## slab model of the antipolar orthorhombic Pbca Hf₀.₅Zr₀.₅O₂ (210) surface (free-standing, 12 cation layers), orientation given in the axes of a 10.0 × 5.2 × 5.1 Å cell, Hf planes alternating with Zr planes, both faces clean
one-shot HSE06 on r²SCAN+rVV10 orbitals and geometries results
remark: not checked against measurements; the k-mesh can miss a band edge
electron affinity from the bulk band edge for the surface with the higher vacuum level: 1.39 eV
E_vac − E_CBM(bulk) at the face with the lower vacuum level: 1.20 eV

## freestanding (100)-oriented monoclinic HfO₂ (P21/c) thin film with a thickness of 6 cation layers, zero adsorbate coverage
r²SCAN+rVV10 results
remark: not checked against measurements; the k-mesh can miss a band edge
EA (bulk band edge, mean of both faces): 3.38 eV